Computed values

PBEsol run on Mg4PdAg2 (R-3m) finished: bulk modulus = 65 GPa
PET-OMAD-S+D3(BJ) (machine-learned potential) run on C10H18Br2N4S2Sn (P-1, #2), at 6 GPa (remark: without LO-TO splitting) finished: top optical phonon = 3232 cm-1
r2SCAN+D3(BJ) run on P4SO6 (P21/c), at 2 GPa finished: mean electron mass = 1.21 m_e
LDA run on MnFe2PtNi4 (P4/mmm, #123) finished: elastic constant C13 = 164.8 GPa, elastic constant C33 = 335.3 GPa, elastic constant C44 = 146.9 GPa, largest spin moment on one atom = 2.757 μB, magnetocrystalline anisotropy (positive for an easy axis) = -0.376 meV/atom, magnetocrystalline anisotropy per volume (positive for an easy axis) = -5.493 MJ/m³
PBEsol+D3 run on TlGaSeTe (P-6m2, #187), -4.5% biaxial strain in the (0001) plane, other dimensions held finished: calculated band gap = 0.00 eV
r2SCAN run on BaVO2H (P4/mmm, #123) finished: calculated band gap = 0.00 eV
PBEsol run on Mn5Ir4 (I4/mmm, #139), at 3 GPa (remark: not the ground state; doubtful) finished: calculated band gap = 0.00 eV
PBEsol run on Pt6GaSn (Fm-3m, #225), at 9 GPa finished: volume = 14.9 Å³/atom
MACE-MPA-0 (machine-learned potential) run on ZrCr2SiC4 (P3m1, #156) finished: energy of formation = 0.22 eV/atom
B3PW91 run on B2PN (Amm2) finished: calculated band gap = 1.40 eV
LDA run on CaB2F8 (P-3m1), -0.8% biaxial strain in the (0001) plane (remark: doubtful: it relaxed to a cell whose proportions differ from the given one's by over 8%) finished: mean electron mass = 1.05 m_e
sX-LDA run on Cd3SbI3 (Pm-3m, #221) finished: calculated band gap = 0.00 eV